PBEsol gives Cu2HgSiS4 (I-42m) a bulk modulus of 85 GPa.